{"compound": "ordered CdSe0.6Te0.4(1 0 0) surface", "space_group": "#119", "system": "8.8 Å slab", "method": "DFT-HSE06", "surface energy σ [J/m2]": 0.26}
{"compound": "MgIn2SiO6", "space_group": "#87", "method": "rMS-RPBEl", "cell volume per atom [Å^3/atom]": 10.4}
{"compound": "MgZn2O3", "space_group": "#31", "method": "DFT-HSE06", "lattice parameter a [Å]": 3.232, "b [Å]": 9.673, "c [Å]": 4.566, "crystallographic density D_x [g/cm3]": 4.723, "mean nearest-neighbour distance [Å]": 1.972, "minimum interatomic distance [Å]": 1.966}
{"compound": "LaAuS2", "space_group": "#51", "method": "DFT-HSE06", "cell volume per atom [Å^3/atom]": 25.5}
{"compound": "VSCl", "space_group": "#12", "system": "free-standing 2D crystal, 1-layer", "method": "r2SCAN+D3(BJ)", "net spin moment [μB per atom]": 0.67}
{"compound": "BaCo2P2O8", "space_group": "#148", "system": "neutral P_Co, 52-atom host supercell", "method": "r2SCAN+rVV10", "total magnetic moment per cell [μB]": 20, "maximum local spin moment [μB]": 2.577}
{"compound": "SnSiTe3", "space_group": "#2", "system": "As_Te (site 2 of 3), 1/18 substitution", "method": "DFT-HSE06", "remark": "doubtful: it includes the strain energy of another functional's geometry", "energy of substitution [eV]": 1.13}
{"compound": "Ni5GaBi", "space_group": "P4/mmm", "system": "Sn substituting for Bi, 1 in 4", "method": "DFT-PBEsol", "energy of substitution [eV]": -0.67}